Computed values

the reaction HCOOH* → HCOO* + H* on Ru(0001) precovered with 5.9 CO per nm², 1.02 nm² cell by optB88-vdW//rev-vdW-DF2 (remark: the same calculation in rev-vdW-DF2 missed its lab check on clean surfaces' barriers; any barrier to entering the layer is left out) => ETS − E(gas-phase reactant) -0.58 eV